Computed values

At the r2SCAN level, Ni3Ge4 (C2/m) shows a calculated band-gap energy of 0.00 eV.
According to HSE06, SrCoF$_5$ (No. 14) has a calculated band-gap energy of 4.12 eV.